According to DFT-r2SCAN, Nb incorporated on the In sublattice in zinc-blende InAs (F-43m) (charge +1, 1 unpaired electron) (remark: the host's gap nearly or wholly closes in this functional; sensitive to a small gap between the defect's levels) has a Nb–As stretching force constant for the 4 nearest As neighbors of 7.4 eV/Å².